{"formula": "CuHgPdO4", "sg": "Imma", "xc": "r²SCAN", "formation energy from the elements [eV atom⁻¹]": -0.54}
{"formula": "Sc4Sb3As", "sg": "Cmmm", "xc": "r²SCAN", "formation energy from the elements [eV atom⁻¹]": -1.21}
{"formula": "Cs3TlU2Se6", "sg": "C2/m", "xc": "r²SCAN+rVV10", "formation energy from the elements [eV atom⁻¹]": -1.44}
{"formula": "Rb3HgMn2Cl9", "sg": "P-3m1", "xc": "r²SCAN+U+rVV10", "formation energy from the elements [eV atom⁻¹]": -1.74}
{"formula": "Cs2LiVF6", "sg": "C2/m", "xc": "r²SCAN+U", "formation energy from the elements [eV atom⁻¹]": -3.19}
{"formula": "MgTiIrAl", "sg": "F-43m", "xc": "r²SCAN", "formation energy from the elements [eV atom⁻¹]": -0.73}
{"formula": "CoAlCl6", "sg": "C2", "xc": "r²SCAN+U+rVV10", "formation energy from the elements [eV atom⁻¹]": -1.25}
{"formula": "Cs3Ag2Br6", "sg": "I4/mmm", "xc": "r²SCAN+rVV10", "formation energy from the elements [eV atom⁻¹]": -1.32}